When PdPt4Ni3 (I4/mmm) (+0.5% biaxial strain in the (110) plane) is calculated with PBEsol, the DOS within ~0.2 eV of EF is 1.527 states/eV per atom, the spin polarization P close to the Fermi level is -33.48 %, the highest spin magnetic moment among all atomic sites is 0.741 Bohr magnetons, the E_strain is 0.786 meV atom⁻¹ and the avg. in-plane stress (+ = tension) is 1.929 GPa.